Calculated properties

Within DFT (PBEsol), AuPd4W (Pmmm, #47) is found to have a minimum optical phonon frequency ω_min at the Γ point (imaginary modes negative) of 67.40 cm⁻¹. Al3RuHf2 (P6_3/mmc, #194) was studied in DFT (PBEsol), where its minimum optical phonon frequency ω_min at the Γ point (imaginary modes negative) equals 73.63 cm⁻¹. Within MACE-MPA-0 (machine-learned potential), PtAg2Cu4 (R3m) is found to have a minimum optical phonon frequency ω_min at the Γ point (imaginary modes negative) of 35.34 cm⁻¹. Sc5As4Se (I4/m) was studied in PET-OMat-S (machine-learned potential), where its minimum optical phonon frequency ω_min at the Γ point (imaginary modes negative) equals 105.0 cm⁻¹. AlAsSiS (P3m1) was studied in PET-MAD-S 1.6+D3(BJ) (machine-learned potential), where its minimum optical phonon frequency ω_min at the Γ point (imaginary modes negative) equals 89.54 cm⁻¹. Within DFT (PBEsol), Cu5Pt6As (Immm, #71) is found to have a minimum optical phonon frequency ω_min at the Γ point (imaginary modes negative) of 66.33 cm⁻¹. ZnAgPd3 (C2/m, #12) was studied in DFT (PBEsol), where its minimum optical phonon frequency ω_min at the Γ point (imaginary modes negative) equals 69.59 cm⁻¹. Within PET-OMat-S (machine-learned potential), Zr2Ag3 (P4/nmm) is found to have a minimum optical phonon frequency ω_min at the Γ point (imaginary modes negative) of 54.23 cm⁻¹.